Q: What does r²SCAN+rVV10 give for Li2In2TeSe3 (space group C2)?
A: The calculated least direct gap with spin-orbit coupling is 1.83 eV.

Q: What does r²SCAN+rVV10 shifted to the HSE06 gap give for C<sub>13</sub>H<sub>10</sub>N<sub>2</sub>O<sub>4</sub> (space group P-1, #2)?
A: The refractive index at long wavelengths is 1.87, the electronic permittivity is 3.49, the refractive index at 589 nm is 1.95, the birefringence at long wavelengths is 0.293, the birefringence at 589 nm is 0.347 and the Abbe number is 13.

Task: estimate the r²SCAN + SOC result for TiCs₂I₄F₂ (space group C2/m).
Answer: r2SCAN gap with the coupling 0.94 eV

Q: What does r²SCAN+U give for YMnAlO<sub>5</sub> (space group Pbam, #55)?
A: The distance to the next valence band of its spin is 0.01 eV.